When the reaction O-Si(OEt)3* + H2O + H2O → O-Si(OH)(OEt)2* + EtOH + H2O (co-reactant's ligand exchange; following O-H* + Si(OEt)4 → O-Si(OEt)3* + EtOH; the grafted Si is bonded to one O of the surface) on silanol-terminated SiO2(101) in the α-cristobalite structure, αOH = 4.9 OH/nm² (single silanols only) (1.63 nm² cell) is calculated with rev-vdW-DF2//r2SCAN+rVV10 (remark: not checked against measurements), the E_ads of both co-adsorbed molecules before reaction (negative if bound) is -1.16 eV, the energy of reaction between isolated reactants and isolated products is 0.20 eV, the E_rxn at the most stable site found (separated products vs. separated reactants) is 0.13 eV, the reaction energy from separated reactants to adsorbed products, before desorption is -0.33 eV and the desorption energy E_des of both volatile products is 0.54 eV.